Calculated properties

orthorhombic HgCu2GeTe2S2 (Fmm2)
functional: r2SCAN + SOC
remark: The undoped crystal's own electrons and holes change the coefficient by 10 μV/K or more up to 10²⁰ per cm³ at 300 K, up to 10²⁰ at 600 K and up to 10²¹ at 900 K, and the second set's often at heavier doping and lower temperature too. Those values, of which some even have their sign reversed, hang on the overlap, and on giving electrons and holes the same relaxation time. r2SCAN can close a real gap. HSE06 gives these bands a gap of 0.40 eV
intrinsic c-axis thermopower at 300 K: 4 uV/K
intrinsic c-axis thermopower at 600 K: -26 uV/K
intrinsic c-axis thermopower at 900 K: -51 uV/K

monoclinic ordered Sb2Se1.5S1.5 (P21/m)
functional: HSE06 + SOC
undoped thermopower S at 900 K with relaxation time inversely proportional to the DOS: -785 uV/K

monoclinic Ir4Sr7O15 (P21)
functional: r2SCAN
calculated band-gap energy: 0.36 eV

β-Ga2Se3 (Cc), 300 K
functional: r2SCAN
size of cubic forces relative to harmonic forces in per cent for classical thermal motion: 18
percentage of the inverse lifetime of heat-carrying phonons due to four-phonon collisions: 10
percent of lattice heat conduction due to interband phonon tunneling: 2